Task: estimate the B3LYP-D4/C-PCM result for the second transition state in the aqueous cleavage of the Si-O bond of Si(C(CH3)3)(OH)2-OSiH3 (a cluster model of a low-k film or a silane's monolayer) by H3PO4 (3 further explicit waters, etchant at 1 mol/L, associative path; at this point: H transfer).
Answer: Si–O distance to the leaving group 1.869 Å and imaginary frequency magnitude 381 1/cm